First-principles data

Zn8CdSe9 [P1], dopants far apart
functional: r2SCAN+rVV10
E_int of the pair (< 0 for attraction): -0.013 eV

EuGa(001) [C2/m], slab thickness = 15.7 Å
functional: DFT-PBEsol
N(E) within ~0.2 eV of EF: 1.312 states/eV per atom
spin polarisation near the Fermi level: 50.25 %
largest local magnetic moment (spin contribution): 6.906 Bohr magnetons

AgF [P63/mmc], (10-10) surface, 13.2 Å film
functional: r2SCAN+SOC
E_surf: 0.45 J/m2

LaPt6Sb [P4/mmm]
functional: DFT-r2SCAN
lattice parameter a: 4.159 Å
c-axis lattice parameter: 8.187 Å
calculated density: 16.79 g/cm3
mean distance to the closest neighbouring atom: 2.857 Å
average distance between Pt and its 12 nearest neighbours: 2.926 Å

Ga4AlN2P3, (11-20)-oriented film, ~7 Å thick, indexed on the ordered crystal's axes, outermost P replaced by Sb
functional: TM
ionisation energy: 5.10 eV

monoclinic CaGe2O5, substitutional Co on the Ca site, 1-in-4 replacement
functional: DFT-PBEsol
net spin magnetic moment per cell: 3 Bohr magnetons
largest local magnetic moment (spin contribution): 2.512 Bohr magnetons

MgZn5O6(100) [C2/m], slab thickness = 19.1 Å
functional: DFT-r2SCAN
CBM depth below vacuum: 3.52 eV

ZnSn2 [Fm-3m], substitutional Hg on the Zn site, 1-in-8 replacement
functional: BEEF-vdW
remark: doubtful
N(E) within ~0.4 eV of EF: 0.380 states/eV per atom

MnAuZn6 [P4/mmm], substitutional Ni on the Au site, 1-in-4 replacement
functional: DFT-r2SCAN
lattice parameter a: 3.947 Å
c-axis lattice parameter: 7.230 Å
mean dopant–neighbour distance over the 12 closest atoms: 2.648 Å
relative change in volume per atom: -1.889 %

Zr2Pt3PdSi4 [P-4m2], neutral vacant Si site (site 2 of 3), 40 atoms/cell
functional: DFT-r2SCAN
avg. 1NN radial relaxation around the defect (+ outward, − inward): 0.021 Å
max. displacement of host atoms: 0.059 Å

Au6CuIn3 [R-3]
functional: DFT-HSE06
N(E) within ~0.4 eV of EF: 0.266 states/eV per atom

VW3CN3 [P3m1], neutral vacant W site (site 1 of 3), 32 atoms/cell
functional: DFT-PBEsol
N(E) within ~0.4 eV of EF: 0.399 states/eV per atom